At the r2SCAN-D4/SMD//B3LYP-D4 level, Ge–Ge bond scission by OH⁻ in water for the germanium model cluster GeH2F–GeH3 (extra explicit waters: 3, etchant: 1 M, mechanism: associative) (remark: this method missed its lab check; the change with temperature is unreliable; ωB97M-V's barriers for Ge and SiGe are far above those from measured etch rates) shows a log10 of the Eyring rate per bond in s⁻¹ (80 °C, 1 mol/L of etchant) of 1.5.
At the PBE0-D3(BJ)/SMD//B3LYP-D4 level, the aqueous cleavage of the Zn-O bond of Zn(OH)(H2O)2-OIn(OH)2(H2O) (a cluster model of an oxide of In, Ga, Zn or Sn, such as IGZO or ITO) by F⁻ (plus 3 explicit H2O, etchant conc. 1 M, route beginning with attachment of the incoming group to the metal) (remark: this method missed its lab check; the change with temperature is unreliable; the metal has fewer neighbors than in many solids, so may react far more easily than its film; the metal may hold too few waters; ωB97M-V's barriers on metals are below measured ones; forms with a further bridge, which can be much lower, were left out) shows a log10 of the Eyring rate per bond in s⁻¹ (80 °C, 1 mol/L of etchant) of 6.5.
At the PBE0-D3(BJ)/SMD//B3LYP-D4 level, the aqueous cleavage of the Si-O bond of Si(OSiH3)F2-OSiH3 (a cluster model of SiO2) by water (helped by acetic acid) (extra explicit waters: 3, etchant: 1 M, mechanism: associative) (remark: this method missed its lab check; the change with temperature is unreliable) shows a log10 of the Eyring rate per bond in s⁻¹ (80 °C, 1 mol/L of etchant) of 3.8.
According to LC-ωPBE-D3(BJ)/SMD//B3LYP-D4, acid hydrolysis of the Si–N bond in the SiCN cluster model Si(NH2)3-NHSi(CH3)3 by aqueous H3O⁺ (extra explicit waters: 3, etchant: 1 M, mechanism: associative) (remark: this method missed its lab check; the change with temperature is unreliable; probably overstates the barrier, as another protonated group would leave first; ωB97M-V's Si-N barriers are far below those from measured etch rates) has a log10 of the Eyring rate per bond in s⁻¹ (80 °C, 1 mol/L of etchant) of 4.8 and a log10 of the Eyring rate per bond in s⁻¹ (160 °C, 1 mol/L of etchant) of 6.2.